harmonic transition-state theory on r²SCAN+rVV10//rev-vdW-DF2 predicts that SiH4(ads) → SiH3(ads) + H(ads) on TiSi2(111) (C54 phase, Si termination, Cl precoverage 10.3 nm⁻²) (1.36 nm² cell) (remark: the same calculation in rev-vdW-DF2 missed its lab check on clean surfaces' barriers; the surface itself rearranges; the layer rearranges into a lower form than its reference; an adsorbed state may be short-lived; the layer has a lower arrangement that the search missed; counts from the reactant's rearranged layer; the top may be too high, as its layer is in a higher form than the reactant's; may include a further rebuilding of the surface) has a common logarithm of the rate constant of the back reaction in s⁻¹ per site, at 300 °C and unit coverages of 5.5.